According to transition-state theory on optB88-vdW//r²SCAN+rVV10, TiCl4 adsorbed on a full inhibitor layer of acetic acid (bound by AcOH + OH* → C2H3O2* + H2O; 3.4 per nm²), less one molecule per cell, on amorphous SiO₂ surface bearing 4.1 OH groups per nm² (A = 1.45 nm² per cell) (remark: not checked against measurements; one patch of a glass that a learned potential made; the slab has a lower form; with estimated vibrations) has an Arrhenius activation energy of molecular desorption at 250 °C of 0.86 eV, a lg(k_des/s⁻¹), molecular desorption, T = 150 °C of 6.6, a lg(k_des/s⁻¹), molecular desorption, T = 250 °C of 8.6 and a lg(k_des/s⁻¹), molecular desorption, T = 350 °C of 9.9. According to transition-state theory on optB88-vdW//r²SCAN+rVV10, MoO2Cl2 adsorbed on a full inhibitor layer of bis(dimethylamino)dimethylsilane (bound by SiMe2(NMe2)2 → SiC6H17N2* + ½ H2; 1.9 per nm²), less one molecule per cell, on bare ruthenium(0001) (A = 1.57 nm² per cell) (remark: not checked against measurements; with estimated vibrations) has an Arrhenius activation energy of molecular desorption at 400 °C of 2.98 eV, a lg(k_des/s⁻¹), molecular desorption, T = 250 °C of -11.3, a lg(k_des/s⁻¹), molecular desorption, T = 400 °C of -4.9 and a lg(k_des/s⁻¹), molecular desorption, T = 550 °C of -0.9. According to transition-state theory on rev-vdW-DF2//r²SCAN+rVV10, tetraisopropoxohafnium adsorbed on a full inhibitor layer of acetic acid (bound by AcOH + NH2* → C2H3O2* + NH3; 4.3 per nm²), less one molecule per cell, on amorphous Si₃N₄ with surface densities of 4.3 NH₂ and 4.3 NH per nm² (A = 1.16 nm² per cell) (remark: not checked against measurements; crowded by its periodic images; one patch of a glass that a learned potential made; the slab has a lower form; with estimated vibrations) has an Arrhenius activation energy of molecular desorption at 250 °C of 1.10 eV, a lg(k_des/s⁻¹), molecular desorption, T = 150 °C of 10.2 and a lg(k_des/s⁻¹), molecular desorption, T = 250 °C of 12.7. At the transition-state theory on rev-vdW-DF2//r²SCAN+rVV10 level, 1-octanethiol adsorbed on clean TiN(100) (A = 1.78 nm² per cell) (remark: not checked against measurements) shows an Arrhenius activation energy of molecular desorption at 250 °C of 1.24 eV, a lg(k_des/s⁻¹), molecular desorption, T = 150 °C of 4.6, a lg(k_des/s⁻¹), molecular desorption, T = 250 °C of 7.5, a lg(k_des/s⁻¹), molecular desorption, T = 350 °C of 9.4 and a lg(k_des/s⁻¹), molecular desorption, T = 450 °C of 10.8. According to transition-state theory on r²SCAN+rVV10, MoO2Cl2 adsorbed on a full inhibitor layer of acetic acid (bound by AcOH + OH* → C2H3O2* + H2O; 6.7 per nm²) on amorphous HfO₂ surface bearing 6.7 OH groups per nm² (A = 1.19 nm² per cell) (remark: not checked against measurements; one patch of a glass that a learned potential made; with estimated vibrations) has an Arrhenius activation energy of molecular desorption at 400 °C of 1.04 eV, a log10(ν_des / s⁻¹) for desorption of the intact molecule at 400 °C of 17.9, a lg(k_des/s⁻¹), molecular desorption, T = 250 °C of 7.9, a lg(k_des/s⁻¹), molecular desorption, T = 400 °C of 10.2 and a lg(k_des/s⁻¹), molecular desorption, T = 550 °C of 11.6. At the transition-state theory on r²SCAN+rVV10 level, bis(cyclopentadienyl)dihydridomolybdenum adsorbed on bare C54-TiSi2(001) (1.57 nm² cell) (remark: not checked against measurements; the adsorbed molecule has a nearly broken bond; the slab has a lower form) shows an Arrhenius activation energy of molecular desorption at 250 °C of 2.20 eV, a log10(ν_des / s⁻¹) for desorption of the intact molecule at 250 °C of 18.1, a lg(k_des/s⁻¹), molecular desorption, T = 150 °C of -8.1, a lg(k_des/s⁻¹), molecular desorption, T = 250 °C of -3.1, a lg(k_des/s⁻¹), molecular desorption, T = 350 °C of 0.3 and a lg(k_des/s⁻¹), molecular desorption, T = 450 °C of 2.7. According to transition-state theory on optB88-vdW//r²SCAN+rVV10, MoO2Cl2 adsorbed on a full inhibitor layer of hexamethyldisilazane (bound by SiMe3(NHSiMe3) + H* → SiC3H9* + SiC3H11N; 2.7 per nm²), less one molecule per cell, on amorphous Al2O3 with 7.2 OH per nm² (1.11 nm² cell) (remark: not checked against measurements; one patch of a glass that a learned potential made; the slab has a lower form; with estimated vibrations) has an Arrhenius activation energy of molecular desorption at 400 °C of 1.19 eV, a lg(k_des/s⁻¹), molecular desorption, T = 250 °C of 6.3, a lg(k_des/s⁻¹), molecular desorption, T = 400 °C of 8.9 and a lg(k_des/s⁻¹), molecular desorption, T = 550 °C of 10.5. At the transition-state theory on ωB97M-V//r²SCAN+rVV10 level, aniline adsorbed on OH- and H-passivated Si(100)-(2×1) with one of each on every dimer and the OH groups lined up on a single side of the row (A = 1.18 nm² per cell) (remark: not checked against measurements) shows an Arrhenius activation energy of molecular desorption at 250 °C of 0.67 eV, a lg(k_des/s⁻¹), molecular desorption, T = 150 °C of 9.8, a lg(k_des/s⁻¹), molecular desorption, T = 250 °C of 11.3, a lg(k_des/s⁻¹), molecular desorption, T = 350 °C of 12.4 and a lg(k_des/s⁻¹), molecular desorption, T = 450 °C of 13.1. At the transition-state theory on rev-vdW-DF2//r²SCAN+rVV10 level, MoO2Cl2 adsorbed on a full inhibitor layer of 1,3-dimethylimidazol-2-ylidene (bound by IMe → C5H7N2* + ½ H2; 2.6 per nm²), less one molecule per cell, on bare molybdenum(110) (A = 1.54 nm² per cell) (remark: not checked against measurements; its electronic state is in doubt; with estimated vibrations) shows an Arrhenius activation energy of molecular desorption at 400 °C of 4.65 eV, a lg(k_des/s⁻¹), molecular desorption, T = 250 °C of -26.7, a lg(k_des/s⁻¹), molecular desorption, T = 400 °C of -16.6 and a lg(k_des/s⁻¹), molecular desorption, T = 550 °C of -10.3. At the transition-state theory on ωB97M-V//r²SCAN+rVV10 level, 3-hexyne adsorbed on amorphous TiO2 with 4.1 OH per nm² (1.46 nm² cell) (remark: not checked against measurements; one patch of a glass that a learned potential made) shows an Arrhenius activation energy of molecular desorption at 250 °C of 0.86 eV, a lg(k_des/s⁻¹), molecular desorption, T = 150 °C of 6.7, a lg(k_des/s⁻¹), molecular desorption, T = 250 °C of 8.7, a lg(k_des/s⁻¹), molecular desorption, T = 350 °C of 10.0 and a lg(k_des/s⁻¹), molecular desorption, T = 450 °C of 10.9. According to transition-state theory on optB88-vdW//r²SCAN+rVV10, MoCl5 adsorbed on bare platinum(111) (A = 1.07 nm² per cell) (remark: not checked against measurements; includes a change of the surface's moments; its electronic state is in doubt) has an Arrhenius activation energy of molecular desorption at 250 °C of 2.39 eV, a lg(k_des/s⁻¹), molecular desorption, T = 150 °C of -10.4, a lg(k_des/s⁻¹), molecular desorption, T = 250 °C of -4.9, a lg(k_des/s⁻¹), molecular desorption, T = 350 °C of -1.2 and a lg(k_des/s⁻¹), molecular desorption, T = 450 °C of 1.4. At the transition-state theory on r²SCAN+rVV10 level, MoF6 adsorbed on bare copper(111) (A = 0.88 nm² per cell) shows an Arrhenius activation energy of molecular desorption at 250 °C of 1.46 eV, a log10(ν_des / s⁻¹) for desorption of the intact molecule at 250 °C of 15.4, a lg(k_des/s⁻¹), molecular desorption, T = 150 °C of -2.0, a lg(k_des/s⁻¹), molecular desorption, T = 250 °C of 1.4, a lg(k_des/s⁻¹), molecular desorption, T = 350 °C of 3.6 and a lg(k_des/s⁻¹), molecular desorption, T = 450 °C of 5.2.